First-principles data

Formula  Symmetry  Theory  Calculated smallest valence-to-conduction band gap at the same k-point [eV]  lab value
CdS (cadmium sulphide)  P6$_{3}$mc  HSE  2.216  CdS (cubic, F-43m): band gap = 2.5 eV (298 K)